Simulation summary

RuTa2O6 (P42/mnm), (001) surface / r2SCAN / surface energy 1.74 J m⁻²
Li₃In₂AlTe₆ (I4̄2d, tetragonal) / r2SCAN / shear modulus 13 GPa / tensile modulus 33 GPa
GeSi3 (P-4m2) / r2SCAN / high-frequency dielectric constant ε∞ (r2SCAN) 12.29
LiSrS (P4/nmm, tetragonal) / r²SCAN, from the optical spectrum / ħω_p (Drude) 2.53 eV
Lu2IBr5 (F222) / r2SCAN / magnetic moment 0.00 Bohr magnetons per atom
In₄GaN₅ (P4₂/mnm, tetragonal) / Meep, on r²SCAN+rVV10 with the gap of HSE06 / extinction ratio of the wire grid at 193 nm 55.8 dB / transmittance of the wire-grid polariser at a wavelength of 193 nm 28 %
RaThHg₂Tl₂ (P6̄m2, hexagonal) / PBEsol / K0 44 GPa
SnGe₇B₂₄ (130) (Cm, monoclinic) / r2SCAN (remark: may be polar) / surface energy 2.10 J m⁻²
AuAsTe (C2/c, monoclinic), temperature: 600, bands: hse06, carriers: holes, doping: 19 / strained cells' stresses (r²SCAN+rVV10) / longitudinal modulus CL as entered in AMSET 66 GPa
Si₃B₃O₉N (R32, rhombohedral) / r2SCAN / K0 41 GPa
GaAl₂P₃ (Amm2, orthorhombic) / r2SCAN / atomic volume 21.1 Å³/atom
Hf₂Ni (211) (I4/mcm, tetragonal), without spin polarization / r2SCAN / vacuum work function 4.09 eV
Ba₂CaSb₂ (I4̄2d, tetragonal), without spin polarization / r²SCAN+rVV10 / atomic volume 39.7 Å³/atom
Ga₃Se₂S (C2/m, monoclinic) / r²SCAN+rVV10 / atomic volume 24.0 Å³/atom
Na₇ScSe₂ (R3̄m, rhombohedral) / r2SCAN / atomic volume 32.9 Å³/atom
Sr₂TiTaO₆ (Fm3̄m, cubic) / r²SCAN+rVV10 / K0 193 GPa
MgSnVO₃F₃ (P2₁, monoclinic) / r2SCAN (remark: the magnetic order is undecided) / magnetic moment 0.22 Bohr magnetons per atom
Pb₈NiSi₆O₂₁ (R3̄c, rhombohedral), temperature: 300 / Boltzmann equation in r²SCAN / mean fractional phonon linewidth ⟨Γ/ω⟩ at T = 300 K from r²SCAN 6.4 % / off-diagonal share of κ_lat at 300 K with the r2SCAN meta-GGA 56 %
SnSiF6 (R-3m) / HSE06 / theoretical band gap 6.42 eV
NiZnAl₄ (001) (P4/mmm, tetragonal), without spin polarization / r2SCAN / surface energy 1.36 J m⁻²
ScGaNb₂O₈ (P2, monoclinic) / HSE06 / theoretical Eg (direct) 4.79 eV
Li₂UP₂ (P3̄m1, trigonal) / HSE06 / theoretical Eg (direct) 1.28 eV
gamma′-Fe₃PdN / r2SCAN / volumetric mass density 8.41 g cm⁻³ / energy above the lowest-energy combination of other phases -31 meV/atom / E_coh 4.73 eV atom⁻¹ / N(EF) 0.66 per eV per atom
ScZrTi (P-6m2), (20-21) surface / r²SCAN+rVV10 / surface energy 1.78 J m⁻²
spinel MnIn₂O₄ / r2SCAN / volumetric mass density 6.28 g cm⁻³ / energy above the lowest-energy combination of other phases 13 meV/atom / E_coh 4.63 eV atom⁻¹
AsPo₂ (P2₁/c, monoclinic) / r²SCAN+rVV10 / shear modulus 9 GPa / tensile modulus 25 GPa
Li₂Cu₅Be₆ (R3̄m, rhombohedral) / r2SCAN / magnetic moment 0.00 Bohr magnetons per atom
TiSnO₄ (Pnc2, orthorhombic) / r2SCAN / atomic volume 11.1 Å³/atom
Nb5C4N (C2/m) / r2SCAN / ω_log (r2SCAN) 22.4 meV / London penetration depth λL in the clean limit 49 nm / clean-limit coherence length (r2SCAN) 18 nm / spread of SC gap Δ(k) over the FS, r2SCAN 25 % / λ⟨ω²⟩ (r2SCAN) 1381 meV²
Ca16Si14BAsN32 (P2), (001) surface / r2SCAN / surface energy 1.68 J m⁻²
SrPbSeS (P4/mmm, tetragonal) / r²SCAN+rVV10 / shear modulus 30 GPa / tensile modulus 76 GPa
Si₂TeS₃ (C2, monoclinic) / r²SCAN+rVV10 / atomic volume 24.9 Å³/atom